{"formula": "Y4CuZn2Ga", "sg": "R-3m", "case": "(11-20) surface, 4.9 Å film", "xc": "PBEsol", "density of states within about 0.2 eV of the Fermi level [states/eV per atom]": 1.216}
{"formula": "Ag8As", "sg": "I4/mmm", "xc": "r²SCAN", "density of states within about 0.2 eV of the Fermi level [states/eV per atom]": 0.272}
{"formula": "Cr3CoTe8", "sg": "#12", "case": "2D sheet, 1 layer", "xc": "LDA", "density of states within about 0.2 eV of the Fermi level [states/eV per atom]": 0.711, "spin polarisation near the Fermi level [%]": 47.95, "largest spin moment on one atom [μB]": 2.696}
{"formula": "Ta2NbAsP2(010) surface", "sg": "#38", "case": "14.9 Å film", "xc": "HSE06", "density of states within about 0.2 eV of the Fermi level [states/eV per atom]": 0.192}
{"formula": "V2MoMn(110) surface", "sg": "#216", "case": "6.2 Å film", "xc": "r²SCAN", "density of states within about 0.2 eV of the Fermi level [states/eV per atom]": 1.135}
{"formula": "Pt2Pd4In(001) surface", "sg": "#12", "case": "12.5 Å film", "xc": "mBEEF", "density of states within about 0.2 eV of the Fermi level [states/eV per atom]": 0.889}
{"formula": "In3SnBi", "sg": "C2/m", "case": "(100) surface, 11.4 Å film", "xc": "HSE12s+SOC", "density of states within about 0.2 eV of the Fermi level [states/eV per atom]": 0.383}
{"formula": "SrAgCu", "case": "(11-20)-oriented film, about 11 Å thick, with Cd for the outermost Ag", "xc": "BLYP", "remark": "doubtful", "density of states within about 0.2 eV of the Fermi level [states/eV per atom]": 0.484}
{"formula": "V3Mo", "sg": "#225", "xc": "HISS", "density of states within about 0.2 eV of the Fermi level [states/eV per atom]": 1.130, "mean Fermi velocity [10⁵ m/s]": 5.273}
{"formula": "La2YNi2B2N3", "sg": "I4/mmm", "case": "(100) surface, 7.3 Å film", "xc": "PBEsol", "density of states within about 0.2 eV of the Fermi level [states/eV per atom]": 0.493}
{"formula": "Nb3IrPt2(101) surface", "sg": "#123", "case": "8.2 Å film", "xc": "PBEsol", "density of states within about 0.2 eV of the Fermi level [states/eV per atom]": 0.915}
{"formula": "NiAl6", "sg": "#148", "xc": "r²SCAN+rVV10", "density of states within about 0.2 eV of the Fermi level [states/eV per atom]": 0.362}
{"formula": "TiV2", "case": "(110)-oriented film, about 9 Å thick, with Sc for the outermost Ti", "xc": "r²SCAN", "density of states within about 0.2 eV of the Fermi level [states/eV per atom]": 1.482}
{"formula": "Sc2PdAg", "sg": "P4/mmm", "case": "(110) surface, 9.4 Å film", "xc": "vdW-DF3-opt2", "density of states within about 0.2 eV of the Fermi level [states/eV per atom]": 0.934}
{"formula": "NbRh4Al5", "sg": "#123", "xc": "HISS", "density of states within about 0.2 eV of the Fermi level [states/eV per atom]": 0.220}
{"formula": "CeRh2B2C", "sg": "I4/mmm", "case": "(100) surface, 3.8 Å film", "xc": "r²SCAN", "remark": "doubtful: the average over energy may be far from the value at the Fermi level itself, and can even change the other way", "density of states within about 0.2 eV of the Fermi level [states/eV per atom]": 1.695}